We ran r2SCAN with HSE06 band edges on a film of Pb on CdZnTe<sub>2</sub>(001) (remark: this method failed a lab check: a barrier's change between two contacts on one III–V crystal; this method failed a lab check: a barrier's change between two nitrides or other such compounds on Si or Ge) and found that its electron Schottky barrier is 0.67 eV and its hole Schottky barrier is 0.81 eV.